First-principles data

When tetragonal K4FeSe4 (space group P42/nmc, no. 137) is calculated with r²SCAN+rVV10, the resistivity times mean free path along worst axis is 239 ×10⁻¹⁶ Ω m² and the spin polarisation of current is 100 %.

When tetragonal ScFe2RuC (space group P4/mmm, no. 123) is calculated with DFT (r2SCAN), the resistivity times mean free path along worst axis is 35.6 ×10⁻¹⁶ Ω m².

We ran r²SCAN+rVV10 on triclinic PbCl3F4 (space group P-1, no. 2) and found that its resistivity times mean free path along worst axis is 606 ×10⁻¹⁶ Ω m².

When Ti2Ni9Pt (space group P4/mmm) is calculated with DFT (r2SCAN), the resistivity times mean free path along worst axis is 36.8 ×10⁻¹⁶ Ω m² and the spin polarisation of current is 14 %.

When rhombohedral HgSnBi2 (space group R-3m, no. 166) is calculated with r²SCAN+rVV10, the resistivity times mean free path along worst axis is 9.61 ×10⁻¹⁶ Ω m².

When tetragonal Lu2Pd2In (space group P4/mbm, no. 127) is calculated with DFT (r2SCAN), the resistivity times mean free path along worst axis is 23.2 ×10⁻¹⁶ Ω m².

When orthorhombic Nb2MoMn (space group Pmma, no. 51) is calculated with DFT (r2SCAN), the resistivity times mean free path along worst axis is 52.9 ×10⁻¹⁶ Ω m².

When Hf2Cu2Al (space group P4/mbm) is calculated with DFT (r2SCAN), the resistivity times mean free path along worst axis is 37.5 ×10⁻¹⁶ Ω m².

When tetragonal TiPd2Zn (space group I4/mmm, no. 139) is calculated with DFT (r2SCAN), the resistivity times mean free path along worst axis is 60.4 ×10⁻¹⁶ Ω m².

When orthorhombic BaBi5 (space group Cmmm, no. 65) is calculated with r²SCAN+rVV10, the resistivity times mean free path along worst axis is 22.4 ×10⁻¹⁶ Ω m².

We ran DFT (r2SCAN) on Hf2Zn2In (space group P4/mbm) and found that its resistivity times mean free path along worst axis is 24.9 ×10⁻¹⁶ Ω m².

We ran DFT (r2SCAN) on orthorhombic La2Rh3Ga5 (space group Ibam, no. 72) and found that its resistivity times mean free path along worst axis is 37.6 ×10⁻¹⁶ Ω m².

When tetragonal ScFeRuSi2 (space group I-4m2, no. 119) is calculated with DFT (r2SCAN), the resistivity times mean free path along worst axis is 22.9 ×10⁻¹⁶ Ω m².

We ran DFT (r2SCAN) on Mg4NbRh5 (space group P4/mmm) and found that its resistivity times mean free path along worst axis is 22.6 ×10⁻¹⁶ Ω m².

When orthorhombic BaCa4Rh2 (space group Ima2, no. 46) is calculated with DFT (r2SCAN), the resistivity times mean free path along worst axis is 62.4 ×10⁻¹⁶ Ω m².

We ran DFT (r2SCAN) on rhombohedral SrRh3Si7 (space group R-3c, no. 167) and found that its resistivity times mean free path along worst axis is 47.8 ×10⁻¹⁶ Ω m².

When hexagonal Tc2C (space group P63/mmc, no. 194) is calculated with DFT (r2SCAN), the resistivity times mean free path along worst axis is 14.0 ×10⁻¹⁶ Ω m².

We ran DFT (r2SCAN) on tetragonal Mn2IrGa (space group P4/mmm, no. 123) and found that its resistivity times mean free path along worst axis is 18.0 ×10⁻¹⁶ Ω m².

When Sr2Pd3Bi4 (space group I4/mmm) is calculated with r²SCAN+rVV10, the resistivity times mean free path along worst axis is 212 ×10⁻¹⁶ Ω m².

When rhombohedral La8AsTe4S3 (space group R-3m, no. 166) is calculated with r²SCAN+rVV10, the resistivity times mean free path along worst axis is 75.9 ×10⁻¹⁶ Ω m².

When SrCoGe3 (space group Cmmm) is calculated with DFT (r2SCAN), the resistivity times mean free path along worst axis is 56.8 ×10⁻¹⁶ Ω m².

We ran DFT (r2SCAN) on orthorhombic LaPd5Sn2 (space group Immm, no. 71) and found that its resistivity times mean free path along worst axis is 29.3 ×10⁻¹⁶ Ω m².

When tetragonal Ti2MoAu (space group P4/mmm, no. 123) is calculated with DFT (r2SCAN), the resistivity times mean free path along worst axis is 12.0 ×10⁻¹⁶ Ω m².

When tetragonal CuGa2 (space group I4/mcm, no. 140) is calculated with DFT (r2SCAN), the resistivity times mean free path along worst axis is 7.77 ×10⁻¹⁶ Ω m².

We ran DFT (r2SCAN) on monoclinic Sr3Zn2Al4 (space group C2/m, no. 12) and found that its resistivity times mean free path along worst axis is 47.3 ×10⁻¹⁶ Ω m².

We ran DFT (r2SCAN) on tetragonal ordered Mg0.75Zn0.25Ag (space group I4/mmm, no. 139) and found that its resistivity times mean free path along worst axis is 10.3 ×10⁻¹⁶ Ω m².

We ran DFT (r2SCAN) on tetragonal Pt2NiSn (space group P4/mmm, no. 123) and found that its resistivity times mean free path along worst axis is 72.1 ×10⁻¹⁶ Ω m².

We ran DFT (r2SCAN) on CaRh3Sn2 (space group P6/mmm) and found that its resistivity times mean free path along worst axis is 33.0 ×10⁻¹⁶ Ω m².

When hexagonal BaLa3S4 (space group P63/mmc, no. 194) is calculated with r²SCAN+rVV10, the resistivity times mean free path along worst axis is 32.2 ×10⁻¹⁶ Ω m².

We ran DFT (r2SCAN) on hexagonal Hf6PdBi2 (space group P-62m, no. 189) and found that its resistivity times mean free path along worst axis is 85.8 ×10⁻¹⁶ Ω m².

When Nb2MoPd (space group P4/mmm) is calculated with DFT (r2SCAN), the resistivity times mean free path along worst axis is 9.16 ×10⁻¹⁶ Ω m².

We ran DFT (r2SCAN) on RhPd8Pt2 (space group C2/m) and found that its resistivity times mean free path along worst axis is 10.0 ×10⁻¹⁶ Ω m² and its spin polarisation of current is 25 %.